DFT results

compound & space group & case & theory & remark & result \\
\hline
HgK2Cl4 & C2/m & - & SevenNet-0+D3(BJ) (machine-learned potential) & doubtful: it relaxed to a cell whose proportions differ from the given one's by over 8% & G_Hill 6.72 GPa; isotropic Young's modulus in the Voigt–Reuss–Hill (VRH) scheme 18.31 GPa; Poisson's ratio (Voigt–Reuss–Hill average) 0.362; aggregate compressional wave velocity V_P 2.958 km/s; transverse elastic wave velocity in the polycrystal 1.375 km/s; Debye temperature (elastic) 151.7 K \\
Mo2Se3Te & Cm & - & rVV10 & - & bulk elastic modulus 42 GPa \\
CoIr2Mo & Cmcm & biaxially strained by +1.5% in the (001) plane, cell otherwise fixed & DFT (r2SCAN) & - & electronic DOS in a window of about ±0.2 eV centered on the Fermi energy 0.888 states/eV per atom; strain energy E_s 13.79 meV atom⁻¹; avg. in-plane stress (+ = tension) 10.65 GPa \\
PdUSb2 & P4/nmm & - & DFT (PBEsol) & not the ground state & E_f -0.39 eV atom⁻¹ \\